{"formula": "In2Al2As3Sb", "sg": "C2", "xc": "GGA-PBEsol", "mean distance from In to its 4 nearest neighbours [Å]": 2.681}